compound & symmetry & system & method & remark & result \\
\hline
perovskite SrTiO3 with 3 Sr replaced by Y and 3 Ti by Al in a supercell of 8 formula units & - & one quasi-random cell, stress-free, space group P1, pseudocubic axes a ≤ b ≤ c & PBEsol & the same calculation in r2SCAN+rVV10 missed its lab check; the cell is polar, so this may be a frozen ferroelectric's response; omits the quantum motion that keeps real SrTiO3 non-polar & soft-mode wavenumber along a 86 cm⁻¹; soft TO mode frequency for E ∥ b 47 cm⁻¹; frequency of the soft mode polarized along c 167 cm⁻¹; Δε_soft/ε_ion along a 0.51; b-axis soft-mode contribution normalized to the b-axis ionic dielectric constant 0.41; relative weight of the soft mode in the phonon part of the permittivity (E ∥ c) 0.13 \\
near-interface oxygen vacancy in a-HfO2/a-SiO2 & - & 2.0 Å into the amorphous HfO2 from interface 1, total charge +1, reaction: H in the O vacancy → the vacancy + H on a nearby anion & HSE06 + transition-state theory with a kT/h prefactor & one path at one site in one model; the products have a lower arrangement; not checked against measurements & log10 of the ZPE-corrected reverse rate constant in s⁻¹ at 125 °C 10.0; log10 of the ZPE-corrected reverse rate constant in s⁻¹ at 400 °C 11.4 \\
4H-SiC & P63mc & Sb on C's site, 4H polytype, hexagonal (h) C site, charge +1 & r2SCAN & - & off-centre shift of antimony relative to the lattice site 0.02 Å \\
electron-impact ion-pair formation from gas-phase SnS2 giving SnS⁺ and S⁻ & - & - & ωB97M-V//ωB97X-D3(BJ) & not checked against measurements & 0 K thermochemical threshold energy 9.30 eV \\
the reaction CH3C(CH2)CH2* → CH3C(CH)CH2* + H* on W(110) & - & - & RPBE//rev-vdW-DF2 & - & activation energy (Ea) relative to the adsorbed reactant state 0.43 eV \\
Nb at the coincidence boundary between Mo (110) and 3C-SiC (111) terminated by Si & - & one solute atom per 0.84 nm², matched at 6:5 surface cells, rotated by 19.5°, SiC strained by 2.3% and 0.2% & RPBE & not checked against measurements; an idealized interface, with no sites tried inside the SiC & impurity segregation energy from substitutional solution in bulk molybdenum, energetically most favourable site (negative if bound) -0.25 eV \\
gaseous AsF2Br⁺ & - & doublet, cation of: bromodifluoroarsine & ωB97X-D3(BJ) & - & mode 1 harmonic frequency (6 modes sorted low to high) 157 cm⁻¹; mode 2 harmonic frequency (6 modes sorted low to high) 198 cm⁻¹; mode 3 harmonic frequency (6 modes sorted low to high) 259 cm⁻¹; mode 4 harmonic frequency (6 modes sorted low to high) 321 cm⁻¹; mode 5 harmonic frequency (6 modes sorted low to high) 803 cm⁻¹; mode 6 harmonic frequency (6 modes sorted low to high) 811 cm⁻¹ \\
the reaction TaCl5* + AlCl2* → TaCl4* + AlCl3* on Al-terminated Al3Ta(110) & - & - & harmonic transition-state theory on r2SCAN+rVV10//rev-vdW-DF2 & the same calculation in rev-vdW-DF2 missed its lab check on barriers & log10 of the forward rate coefficient in s⁻¹ per surface site at 200 °C, for unit coverages of the reactants 11.7; log10 of the forward rate coefficient in s⁻¹ per surface site at 300 °C, for unit coverages of the reactants 11.8; log10 of the forward rate coefficient in s⁻¹ per surface site at 400 °C, for unit coverages of the reactants 11.8 \\
amorphous ternary oxide containing indium and gallium in a mole ratio of 1 to 5 & - & Ga atom (bonded to 5 O at 1.88 to 2.06 Å), defect-free, quenched sample 1 & r2SCAN & such values missed their lab check; a learned potential made the glass & C_Q (e²qQ/h) of ⁷¹Ga -15.6 MHz; η (EFG) 0.73 \\
amorphous Si3N4 with 4.3 NH2 and 4.3 NH per 100 Å² of surface & - & reaction Mo(CO)6 → Mo(CO)5* + CO at a full inhibitor layer of pivalic acid (bound by tBuCOOH + NH2* → C5H9O2* + NH3; 3.4 per nm²), less one molecule per cell,, 1.16 nm² cell, gas at 10 Pa & transition-state theory on r2SCAN+rVV10 & not checked against measurements; its edge-sharing tetrahedra may be unusually reactive; one patch of a glass that a learned potential made; the slab has a lower form; with estimated vibrations & log10 of net reaction events per site per second at 150 °C, disregarding competing reactions -14.9; log10 of net reaction events per site per second at 250 °C, disregarding competing reactions -12.1; log10 of net reaction events per site per second at 350 °C, disregarding competing reactions -10.2 \\
rhombohedral Bi2Te3 & R-3m & Cu on Bi's site & DD-RSH-CAM & - & nearest-neighbor Cu-Te distance (charge state -2) 2.60 Å; displacement of Cu from the lattice site in charge state -2 1.22 Å \\
low-density non-crystalline InGaZnO4 (mass density 5.24 g/cm³) & - & In atom (bonded to 6 O; 3.62 Å from the defect) at interstitial H (charge +1; as a hydroxyl; nearest metals Zn at 2.6 Å, Zn at 2.6 Å, In at 2.8 Å, In at 2.9 Å and Ga at 3.2 Å) & r2SCAN & such values missed their lab check, which had only other elements; a learned potential made the glass & C_Q (e²qQ/h) of ¹¹⁵In 128 MHz; η (EFG) 0.20 \\
Ruddlesden–Popper (RP) compound Sr4Zr3O10 & - & stress-free, space group P21/c, the ideal Ruddlesden-Popper cell's axes a ≤ b & r2SCAN+rVV10 & not checked against measurements; the Ruddlesden-Popper cell can't hold tilts that may lower it & average cation–anion–cation bond angle between linked octahedra 157.0 °; greatest deviation of any interaxial angle from 90° 0.3 ° \\
titanium-doped ZrO2, monoclinic P21/c polymorph, 6.25% cation-site doping & - & clamped to the polar phase's (001) plane at -2% biaxial strain, in its own lowest orientation, one quasi-random Zr30Ti2O64 cell & r2SCAN+rVV10 & - & mean Bader net atomic charge on titanium 2.35 e; mean Bader net atomic charge on zirconium 2.68 e; mean Bader net atomic charge on oxygen -1.33 e \\
interstitial K impurity in hydrogenated silicon carbonitride dielectric (amorphous SiCN:H, [H] = 21 at.%) & - & charge 0, mean over cells & HSE06 on r2SCAN geometries & not checked against measurements; the glass is a bond-switching model; charge or spin leaves the guest in some cells; the guest binds to a flaw of the glass in some cells; a lower path may be missing & diffusion barrier for 10 Å of travel starting at the global-minimum site 2.73 eV \\
reaction Al(CH3)2Cl* → Al(CH3)2* + Cl* on Al-terminated γ-TiAl(110) precovered with 8.8 Cl per nm² & - & 1.37 nm² cell & harmonic transition-state theory on optB88-vdW//rev-vdW-DF2 & the same calculation in rev-vdW-DF2 missed its lab check on clean surfaces' barriers; the surface itself rearranges; the layer rearranges into a lower form than its reference; an adsorbed state may be short-lived; the barrier may be far too high, as the path may not begin at the reactant's lowest pose; counts from the reactant's rearranged layer; the search may have missed a lower arrangement of the layer; may include a further rebuilding of the surface; the layer is metastable; getting through the layer probably has a higher barrier; may be too fast, as any rise to the separated fragments isn't counted & log10(kf/s⁻¹) at 200 °C -5.3; log10(kf/s⁻¹) at 300 °C -2.7; log10(kf/s⁻¹) at 400 °C -0.9 \\
rutile TiO2–GeO2 with (100) superlattice ordering & - & 3 and 1 cation planes in turn, stress-free & r2SCAN+rVV10 & not checked against measurements & energy with respect to 0.75 rutile TiO2 + 0.25 rutile GeO2 11.3 meV per formula unit \\
amorphous In-Ga-Zn oxide (In:Ga:Zn = 2:1:2) & - & O atom (bonded to 2 In, 1 Ga and 1 Zn at 1.92 to 2.23 Å), defect-free, quenched sample 3 & HSE06 on r2SCAN geometries & such values missed their lab check; a learned potential made the glass; the sign means little, as η is near 1 & C_Q(¹⁷O) -2.00 MHz \\
gaseous HfCl3(NH2) & - & name: amidotrichlorohafnium & B2GP-PLYP-D3(BJ)//ωB97X-D3(BJ) & not checked against measurements & IP_vert 10.42 eV; adiabatic ionization energy 9.80 eV; electron affinity (vertical) -0.11 eV; EA_adiab 0.62 eV; anion VDE 2.09 eV \\
wurtzite GaN & No. 186 & Ta_{i} diffusion, path: the lowest for long-range travel within one plane, charge +2 & PBEsol & a rival form or path lies close; the supercell may bias an open shell's anisotropy; not checked against measurements & slope of migration energy vs. tensile biaxial strain in the (001) plane -97 meV/%; lowest (signed) strain coefficient of the migration energy among orientations, under uniaxial tension along [100] -89 meV/%; maximum strain derivative of the migration barrier over orientations, uniaxial stress along [100] (tensile strain positive) 63 meV/% \\
OH/H-terminated Si(100)-(2×1) (one of each per dimer, all OH on the same side of the dimer row) & - & surface O atom (bonded to H and Si, and to Al of the adsorbate; donating an H bond to O; level with the adsorbate-free surface's top heavy atom) beside intact adsorbed AlEt3, coverage 0.85 per nm² & r2SCAN ΔSCF on r2SCAN+rVV10 geometries & its lab check passed, but had no case like this & binding energy Eb of the oxygen 1s level with respect to the vacuum level of the surface without adsorbates (calibrated to one measured line) 537.37 eV \\
bulk AlF3 & R-3c & etch reaction AlF3(s) + 3 HNMe2(g) → Al(NMe2)3(g) + 3 HF(g) & HSE06-D3(BJ)//r2SCAN+rVV10 & only r2SCAN+rVV10 has a lab check's verdict & ΔE_rxn per atom removed (overall reaction) 6.12 eV \\
gas-phase reaction HfCl2(NH2)2 → HfCl(NH2)2 + Cl & - & - & PBE0-D3(BJ) & - & Hf-Cl bond length to the leaving ligand in the reactant 2.344 Å; Σ(Wiberg-Mayer bond orders) to the leaving ligand 0.97; relaxed force constant of the breaking bond 227 N/m; Bader charge of the leaving ligand in the reactant -0.67 e; De (frozen fragment geometries) 544 kJ/mol \\
the Ti vacancy on Si/Ti-terminated FeB-type TiSi(001) & - & ideal cut, lowest-energy termination & RPBE & the same calculation in r2SCAN missed its lab check on pure metals' adatoms; a lower path may exist; uses lower magnetic states in which it wasn't relaxed; this ideal face wouldn't be stable in equilibrium & barrier height for migration crosswise to [010] 2.66 eV; Ea of diffusion ⊥ [010], formation energy included, stoichiometric crystal at 300 °C 3.45 eV \\
zinc-blende GaAs & F-43m & vanadium (V, which isn't a vacancy) on Ga's site, net spin 2 μB at charge 0 and 3 μB at charge -1 & DD-r2SCAN & - & (0/-) CTL above the VBM 1.22 eV; (0/-) CTL below the CBM 0.13 eV \\
amorphous In-Ga-Zn-O (In:Ga:Zn = 5:1:3) & - & O atom (neighbours Zn at 1.95 Å (which has 4 O), Ga at 2.06 Å (5 O), In at 2.10 Å (5 O), In at 2.34 Å (6 O)), defect-free, quenched sample 4, 1 eV broadening, energy scale calibrated to ZnO's measured peak & LAK with a full core hole on r2SCAN geometries & not checked against measurements; a learned potential made the glass & oxygen K-edge photoabsorption cross section at peak 1 of 3 1.07 Mb; O K-edge XAS peak cross-section (peak 2 of 3) 0.76 Mb; σ_peak (O K-edge XAS, peak 3 of 3) 0.43 Mb \\
single gas-phase pair of neutral Sc and Ga atoms & - & lowest electronic state found, spin-unrestricted & scalar-relativistic MP2 & unlike r2SCAN's & N↑ − N↓ at 0.45 Å separation 0.00; N↑ − N↓ at 1.8 Å separation 0.00 \\
HfO2 & No. 29 & Mo_{i} diffusion, path: the lowest for long-range travel along one line, charge +2 & r2SCAN & a change of spin could lower the barrier; a rival form or path lies close; not checked against measurements & migration barrier at a hydrostatic volumetric strain of -1.5% 2.974 eV; migration barrier at a hydrostatic volumetric strain of +1.5% 2.980 eV; diffusion barrier under uniaxial [100] loading, strain -1% 2.982 eV; diffusion barrier under uniaxial [100] loading, strain +1% 2.993 eV \\
non-resonant production of the Be⁺/O⁻ ion pair by electron impact on gaseous BeO & - & - & r2SCAN-D4//ωB97X-D3(BJ) & not checked against measurements & 0 K thermochemical threshold energy 12.02 eV \\
clean Mo(110) surface & - & reaction C5H13O2Si* → C3H7* + C2H6O2Si* at a full inhibitor layer of trimethoxy(propyl)silane (bound by Si(nPr)(OMe)3 → SiC5H13O2* + CH2O* + ½ H2; 2.0 per nm²), 1.54 nm² cell & transition-state theory on optB88-vdW//r2SCAN+rVV10 & r2SCAN+rVV10 missed its lab check on layers' densities and losses; a higher saddle may lie on the way; other bonds change too; the product can fall back, so it assumes a further step that takes 1 s; the products may lie far above their lowest places & log10 of net reaction events per site per second at 150 °C, disregarding competing reactions -5.2; log10 of net reaction events per site per second at 250 °C, disregarding competing reactions -4.2; log10 of net reaction events per site per second at 350 °C, disregarding competing reactions -3.5; log10 of net reaction events per site per second at 450 °C, disregarding competing reactions -3.0 \\
gas-phase reaction TeMe(vinyl) → TeMe + vinyl & - & - & CCSD(T)//PBE0-D3(BJ) & not checked against measurements; spin-orbit coupling is treated only roughly & bond dissociation enthalpy (BDE) at 298 K 260.8 kJ/mol \\
single gas-phase pair of neutral Nb and I atoms & - & lowest electronic state found, head-on collision, by centre-of-mass energy & scalar-relativistic MP2 & not checked against measurements & minimum interatomic separation R_min in a collision at 1 eV 2.015 Å; minimum interatomic separation R_min in a collision at 3 eV 1.936 Å; minimum interatomic separation R_min in a collision at 10 eV 1.767 Å; minimum interatomic separation R_min in a collision at 30 eV 1.545 Å; minimum interatomic separation R_min in a collision at 100 eV 1.247 Å; minimum interatomic separation R_min in a collision at 300 eV 0.969 Å \\